{"formula": "PtAu2In2", "sg": "P-3m1", "xc": "r²SCAN+rVV10", "theoretical density [g/cm^3]": 13.17, "cohesive energy (E_coh) [eV per atom]": 3.98, "electronic DOS g(EF) [per eV per atom]": 0.311}
{"formula": "YZr2W3Re3", "sg": "P-3m1", "xc": "r2SCAN", "theoretical density [g/cm^3]": 13.89, "decomposition energy (negative if stable) [meV per atom]": 23, "cohesive energy (E_coh) [eV per atom]": 7.10, "electronic DOS g(EF) [per eV per atom]": 0.46}
{"formula": "Tl2TiO3", "sg": "Cmc2_1", "xc": "r2SCAN", "theoretical density [g/cm^3]": 8.11, "decomposition energy (negative if stable) [meV per atom]": 75, "cohesive energy (E_coh) [eV per atom]": 4.90}
{"formula": "TlAc2I2", "sg": "R-3m", "xc": "rev-vdW-DF2", "theoretical density [g/cm^3]": 7.14, "decomposition energy (negative if stable) [meV per atom]": 50, "electronic DOS g(EF) [per eV per atom]": 0.50}
{"formula": "Sr3B2N4", "sg": "Pm-3m", "xc": "r2SCAN", "theoretical density [g/cm^3]": 3.81, "decomposition energy (negative if stable) [meV per atom]": 7, "cohesive energy (E_coh) [eV per atom]": 5.38, "experimental value": "Sr3B2N4 (α, cubic, Im-3m): density = 3.8 g/cm³ (calculated from X-ray cell)"}
{"formula": "AgInP2O7", "sg": "P2_1/c", "xc": "r2SCAN", "theoretical density [g/cm^3]": 4.62, "decomposition energy (negative if stable) [meV per atom]": -30, "cohesive energy (E_coh) [eV per atom]": 4.94, "experimental value": "density = 4.67 g/cm³ (monoclinic, single crystal, calculated from X-ray cell)"}
{"formula": "YSeCl", "sg": "Pmmn", "xc": "r²SCAN+rVV10", "theoretical density [g/cm^3]": 3.94, "decomposition energy (negative if stable) [meV per atom]": 7, "cohesive energy (E_coh) [eV per atom]": 5.20}
{"formula": "Sn2P2Se6", "sg": "Pc", "xc": "r²SCAN+rVV10", "theoretical density [g/cm^3]": 4.90, "decomposition energy (negative if stable) [meV per atom]": 9, "cohesive energy (E_coh) [eV per atom]": 3.32, "experimental value": "Sn2P2Se6 (phase not stated): density = 4.99 g/cm³ (monoclinic)"}
{"formula": "MgPtBi", "sg": "F-43m", "xc": "PBE", "theoretical density [g/cm^3]": 10.22, "decomposition energy (negative if stable) [meV per atom]": 23, "cohesive energy (E_coh) [eV per atom]": 3.73, "electronic DOS g(EF) [per eV per atom]": 0.39}
{"formula": "PdAuSn2", "sg": "Pnnm", "xc": "r2SCAN", "theoretical density [g/cm^3]": 10.50, "decomposition energy (negative if stable) [meV per atom]": 9, "cohesive energy (E_coh) [eV per atom]": 3.80, "electronic DOS g(EF) [per eV per atom]": 0.35}
{"formula": "RaBaPt", "sg": "F-43m", "xc": "r²SCAN+rVV10", "theoretical density [g/cm^3]": 8.08, "decomposition energy (negative if stable) [meV per atom]": 30, "cohesive energy (E_coh) [eV per atom]": 3.94, "electronic DOS g(EF) [per eV per atom]": 0.57}
{"formula": "Sr2CoSbO6", "sg": "P-1", "xc": "r²SCAN+U", "theoretical density [g/cm^3]": 6.06, "decomposition energy (negative if stable) [meV per atom]": -2}
{"formula": "CaCo2Al4Si3", "sg": "P-3m1", "xc": "r2SCAN", "theoretical density [g/cm^3]": 3.51, "decomposition energy (negative if stable) [meV per atom]": 45, "cohesive energy (E_coh) [eV per atom]": 4.37, "electronic DOS g(EF) [per eV per atom]": 0.29}
{"formula": "BaCuSi", "sg": "P2_13", "xc": "r2SCAN", "theoretical density [g/cm^3]": 5.25, "decomposition energy (negative if stable) [meV per atom]": 23, "cohesive energy (E_coh) [eV per atom]": 3.88, "electronic DOS g(EF) [per eV per atom]": 0.45}
{"formula": "TlScS2", "sg": "R-3m", "xc": "r²SCAN+rVV10", "theoretical density [g/cm^3]": 5.69, "decomposition energy (negative if stable) [meV per atom]": -27, "cohesive energy (E_coh) [eV per atom]": 4.78}
{"formula": "TlBiO2", "sg": "C2/c", "xc": "r²SCAN+rVV10", "theoretical density [g/cm^3]": 9.05, "cohesive energy (E_coh) [eV per atom]": 3.73}
{"formula": "ScIrB4", "sg": "P-6m2", "xc": "r2SCAN", "theoretical density [g/cm^3]": 7.86, "decomposition energy (negative if stable) [meV per atom]": 482, "cohesive energy (E_coh) [eV per atom]": 6.15, "electronic DOS g(EF) [per eV per atom]": 0.44}
{"formula": "LaRhSi", "sg": "P4/nmm", "xc": "r²SCAN+rVV10", "theoretical density [g/cm^3]": 7.13, "decomposition energy (negative if stable) [meV per atom]": 43, "cohesive energy (E_coh) [eV per atom]": 5.95, "electronic DOS g(EF) [per eV per atom]": 0.58}
{"formula": "Tl2Cu2SiSe4", "sg": "Ibam", "xc": "r²SCAN+rVV10", "theoretical density [g/cm^3]": 7.01, "decomposition energy (negative if stable) [meV per atom]": 7, "cohesive energy (E_coh) [eV per atom]": 3.59}
{"formula": "Sr2MgTeO6", "sg": "C2/m", "xc": "r2SCAN", "theoretical density [g/cm^3]": 5.65, "decomposition energy (negative if stable) [meV per atom]": -64, "cohesive energy (E_coh) [eV per atom]": 5.01}
{"formula": "MgAl2Te4", "sg": "R3m", "xc": "vdW-DF3-opt2", "theoretical density [g/cm^3]": 4.49, "decomposition energy (negative if stable) [meV per atom]": 80}
{"formula": "ScAlCO", "sg": "P6_3mc", "xc": "r²SCAN+rVV10", "theoretical density [g/cm^3]": 3.60, "decomposition energy (negative if stable) [meV per atom]": -37, "cohesive energy (E_coh) [eV per atom]": 6.59}
{"formula": "SmPd2Au3", "sg": "P6/mmm", "xc": "r2SCAN", "theoretical density [g/cm^3]": 13.61, "decomposition energy (negative if stable) [meV per atom]": 99, "electronic DOS g(EF) [per eV per atom]": 0.27}
{"formula": "MgAu9", "sg": "P-3m1", "xc": "r2SCAN", "theoretical density [g/cm^3]": 17.09, "decomposition energy (negative if stable) [meV per atom]": 12, "cohesive energy (E_coh) [eV per atom]": 3.41, "electronic DOS g(EF) [per eV per atom]": 0.27}
{"formula": "CsAgBr2", "sg": "Cmcm", "xc": "r²SCAN+rVV10", "theoretical density [g/cm^3]": 5.03, "decomposition energy (negative if stable) [meV per atom]": -6, "cohesive energy (E_coh) [eV per atom]": 2.98}
{"formula": "CoAuO2", "sg": "P6_3/mmc", "xc": "r2SCAN", "theoretical density [g/cm^3]": 10.92, "decomposition energy (negative if stable) [meV per atom]": -69, "cohesive energy (E_coh) [eV per atom]": 4.38}
{"formula": "BaFe4O7", "sg": "P312", "xc": "r²SCAN+U", "theoretical density [g/cm^3]": 4.91, "decomposition energy (negative if stable) [meV per atom]": 8}
{"formula": "WAlB", "sg": "Cmcm", "xc": "r²SCAN+rVV10", "theoretical density [g/cm^3]": 10.69, "decomposition energy (negative if stable) [meV per atom]": -32, "cohesive energy (E_coh) [eV per atom]": 6.47, "electronic DOS g(EF) [per eV per atom]": 0.19}
{"formula": "Na3Sc2(PO4)3", "sg": "C2/c", "xc": "r2SCAN", "theoretical density [g/cm^3]": 2.91, "decomposition energy (negative if stable) [meV per atom]": -4, "cohesive energy (E_coh) [eV per atom]": 5.65, "experimental value": "Na3Sc2(PO4)3 (monoclinic): density = 2.81 g/cm³"}
{"formula": "Er2Ni2I", "sg": "P6_3/mmc", "xc": "r2SCAN", "theoretical density [g/cm^3]": 8.56, "decomposition energy (negative if stable) [meV per atom]": 36, "electronic DOS g(EF) [per eV per atom]": 0.73}
{"formula": "Pb2OF2", "sg": "P4_2/nmc", "xc": "r2SCAN", "theoretical density [g/cm^3]": 8.08, "decomposition energy (negative if stable) [meV per atom]": -12, "cohesive energy (E_coh) [eV per atom]": 4.09, "experimental value": "density = 8.16 g/cm³ (single crystal, measured density)"}
{"formula": "BiPO4", "sg": "C222_1", "xc": "r2SCAN", "theoretical density [g/cm^3]": 5.91, "cohesive energy (E_coh) [eV per atom]": 4.88, "experimental value": "BiPO4 (P21/m): density = 6.323 g/cm³"}